Computed values

[rev-vdW-DF2] surface-bound CC(O)CC(CF3)O on aluminum-terminated θ-CuAl2(001) (remark: the surface itself rearranges): shortest adsorbate-to-substrate C–Al bond distance = 1.96 angstrom, shortest adsorbate-to-substrate O–Al bond distance = 1.81 angstrom, max. C-C bond length (adsorbate) = 1.52 angstrom, maximum C–O bond distance in the adsorbate = 1.35 angstrom, maximum C–F bond distance in the adsorbate = 1.37 angstrom